r2SCAN predicts that orthorhombic Ga₄AuPtSc₂ (space group Amm2) (remark: metallic, and in good metals electrons carry most of the heat) has a bulk modulus divided by modulus of rigidity of 1.99, a longitudinal wave velocity of 4.72 km/s, a transverse speed of sound of 2.59 km/s, a mean sound speed of 2.89 km/s, a Debye temperature θD of 333 K and a minimum lattice thermal conductivity of 0.83 W/(m K).

r2SCAN predicts that rhombohedral NbInO₃ (space group R3̄) has a bulk modulus divided by modulus of rigidity of 1.63, a longitudinal wave velocity of 3.31 km/s, a transverse speed of sound of 1.92 km/s, a mean sound speed of 2.13 km/s, a Debye temperature θD of 244 K and a minimum lattice thermal conductivity of 0.59 W/(m K).

r2SCAN predicts that monoclinic Zr₃Sc₂MgN₆ (space group C2/m) (remark: metallic, and in good metals electrons carry most of the heat) has a bulk modulus divided by modulus of rigidity of 1.36, a longitudinal wave velocity of 8.87 km/s, a transverse speed of sound of 5.41 km/s, a mean sound speed of 5.97 km/s, a Debye temperature θD of 785 K and a minimum lattice thermal conductivity of 2.1 W/(m K).

r2SCAN+rVV10 gives Ba2AlS4 (space group P21/m) (remark: metallic, and in good metals electrons carry most of the heat) a bulk modulus divided by modulus of rigidity of 1.90, a longitudinal wave velocity of 4.05 km/s, a transverse speed of sound of 2.25 km/s, a mean sound speed of 2.51 km/s, a Debye temperature θD of 251 K and a minimum lattice thermal conductivity of 0.54 W/(m K).

r2SCAN predicts that cubic Fe₈La₂₁C₁₂Sb₇ (space group Fm3̄m) (remark: metallic, and in good metals electrons carry most of the heat) has a bulk modulus divided by modulus of rigidity of 1.89, a longitudinal wave velocity of 4.02 km/s, a transverse speed of sound of 2.24 km/s, a mean sound speed of 2.49 km/s, a Debye temperature θD of 259 K and a minimum lattice thermal conductivity of 0.58 W/(m K).

r2SCAN gives hexagonal NiYP (space group P6̄m2) a bulk modulus divided by modulus of rigidity of 1.84, a longitudinal wave velocity of 6.25 km/s, a transverse speed of sound of 3.51 km/s, a mean sound speed of 3.91 km/s, a Debye temperature θD of 453 K and a minimum lattice thermal conductivity of 1.1 W/(m K).

r2SCAN gives Nb2Rh4Zn3 (space group C2/m) (remark: metallic, and in good metals electrons carry most of the heat) a bulk modulus divided by modulus of rigidity of 3.05, a longitudinal wave velocity of 5.37 km/s, a transverse speed of sound of 2.57 km/s, a mean sound speed of 2.89 km/s, a Debye temperature θD of 353 K and a minimum lattice thermal conductivity of 0.98 W/(m K).

r2SCAN gives MgRhTeO6 (space group P-31c) a bulk modulus divided by modulus of rigidity of 1.98, a longitudinal wave velocity of 6.27 km/s, a transverse speed of sound of 3.44 km/s, a mean sound speed of 3.84 km/s, a Debye temperature θD of 511 K and a minimum lattice thermal conductivity of 1.5 W/(m K).